Computed values

Ga₄N₃Cl₃ (No. 8)
functional: PBE+D3(BJ)
lattice parameter b: 3.284 Å
c-axis lattice parameter: 8.388 Å
density ρ: 3.701 g/cm3
mean NN distance: 1.971 Å
β (conventional cell): 120.1 °

(010) HgCd₂STe₂ surface (No. 44), 8.9 Å slab
functional: r²SCAN
mean NN distance: 2.665 Å
film thickness (nucleus to nucleus): 7.314 Å
shortest interatomic distance: 2.487 Å

(010) PtIrGe₂ surface (No. 26), 18.8 Å slab
functional: DFT-LDA
electron work function: 5.1 eV

Au₅AgPt₆ (No. 107)
functional: PET-OMat-S (machine-learned potential)
VRH shear modulus G: 28.42 GPa
E_Hill: 80.72 GPa
ω_max(Γ) of the simulation cell: 169.0 cm-1
enthalpy of mixing ΔH_mix from the P4/mmm end members PtAu and PtAg: -9.589 meV atom⁻¹

(010) PtCoSi₂ surface (No. 26), 17.7 Å slab
functional: r²SCAN
N(E) within ~0.2 eV of EF: 0.264 states/eV per atom

ordered Mg₀.₂Cd₀.₈Ag (No. 123)
functional: GGA-PBEsol
E_form: -0.1 eV atom⁻¹

(100) C54 TiGe₂ surface, 5.0 Å slab
functional: r²SCAN
N(E) within ~0.2 eV of EF: 0.659 states/eV per atom

zinc-blende Si₀.₅Ge₀.₅, neutral Si on the Ge site (SiGe), supercell size: 32 atoms
functional: PW91
remark: doubtful: the k-points may have missed a band edge, or a crossing of bands
computed largest energy gap near the Fermi level: 0.645 eV
computed E_LUMO − E_HOMO: 0.645 eV
experiment: Si0.5Ge0.5 (alloy, amorphous): optical gap 1.43 eV (film, hydrogenated a-Si,Ge:H, about 50 at.% Ge, magnetron sputtered, Tauc plot)

Na2CdPb (F-43m), Sn substituting for Cd, 1 in 8
functional: SevenNet-l3i5 (machine-learned potential)
substitution energy: -0.1 eV

fluorite-type CoSi2 (Fm-3m), neutral N interstitial, 24-atom cell, Co-rich
functional: PET-OMat-S (machine-learned potential)
formation enthalpy: 1.8 eV

Ti₄Bi₂O₁₁ (No. 12), neutral Ti self-interstitial (Tiᵢ), supercell size: 34 atoms
functional: r²SCAN
remark: doubtful: the moment doesn't fit the electron count, so bands are partly filled on this k-mesh
total spin moment per cell: 1.857 μ_B
maximum site-projected spin moment: 0.326 μ_B

ZnSnN2 (Pca21), (100) surface, 11.8 Å film
functional: GGA-PBE
mean NN distance: 2.014 Å
film thickness (nucleus to nucleus): 9.834 Å
shortest interatomic distance: 1.904 Å

(010) ordered PdSi₀.₅Ge₀.₅ surface (No. 26), 18.5 Å slab
functional: DFT-LDA
computed bandgap energy: 0.0 eV

(110) Al₂AgCo surface (No. 123), 6.0 Å slab
functional: GGA-PBEsol
electron work function: 4.8 eV

α-GeTe (R3m)
functional: HSE06@PBE
computed smallest direct gap: 1.028 eV

Na₂CsBO₃, slab cut parallel to the (100) plane, ~9 Å thick, outermost O replaced by S
functional: PBE0@PBE
computed smallest direct gap: 3.856 eV